PBE gives the (110) rock-salt titanium mononitride surface (7.5 Å thick film) a surface energy per unit area of 2.69 J/m2.
r²SCAN predicts that the (100) ordered Sc₀.₈In₀.₂N surface [C2/m] (13.8 Å thick film) has a surface energy per unit area of 3.44 J/m2.
MEAM (force field) predicts that the (111) surface of L12 Ni3Pt [Pm-3m] (8.3 Å film) has a surface energy per unit area of 1.61 J/m2.
PBEsol gives the (110) surface of scandium indium aluminum nitride Sc₃InAlN₅ [I4mm] (6.7 Å thick film) a surface energy per unit area of 1.09 J/m2.
PBE gives the (100) ordered Ta₀.₅Nb₀.₅P surface [Imm2] (5.0 Å thick film) a surface energy per unit area of 2.70 J/m2.
PBEsol gives the (0001) beta-tungsten silicide surface (6.6 Å thick film) a surface energy per unit area of 2.26 J/m2.
r²SCAN gives the (100) Si₅C₃Ge₂ surface [C2] (7.6 Å thick film) (remark: doubtful: it includes the strain energy of another functional's geometry) a surface energy per unit area of 1.77 J/m2.
WC gives the (101̄0) wurtzite cadmium(II) selenide surface [P6₃mc] (11.2 Å thick film) a surface energy per unit area of 0.34 J/m2.